First-principles data

| Crystal | Symmetry | Theory | Density of states within about 0.4 eV of the Fermi level [states/eV per atom] |
|---|---|---|---|
| ReMo2S5Te | Cm | rev-vdW-DF2 | 0.489 |